crystal & system & method & remark & result \\
\hline
4H-SiC & silicon-on-carbon antisite neighboring substitutional titanium on the silicon site, 4H polytype, charge +3, spin 1/2, on the quasi-cubic site of C and the quasi-cubic site of Si, about Cs symmetry, nucleus: C with 4 Si at 1.88 to 1.91 Å, 3.21 Å from the atom with the most spin, mean of 2 alike & PBEsol on HSE06 geometries & the ground state is unsure & ¹³C isotropic hyperfine parameter a$_{iso}$ 30.8 MHz; dipolar ¹³C hyperfine coupling constant T (A∥ = a$_{iso}$ + 2T) 5.24 MHz; net spin within the atom's Voronoi cell 0.055 electrons \\
cubic diamond (C) & substitutional aluminum dopant neighboring a substitutional sulfur dopant, charge 0, spin 1/2, about Cs symmetry, nucleus: C with 4 C at 1.48 to 1.55 Å, 2.64 Å from the atom with the most spin, mean of 2 alike & r2SCAN on HSE06 geometries & in a test radical the isotropic part was over 25% off the all-electron value & ¹³C isotropic hyperfine parameter a$_{iso}$ 8.09 MHz; dipolar ¹³C hyperfine coupling constant T (A∥ = a$_{iso}$ + 2T) 2.89 MHz \\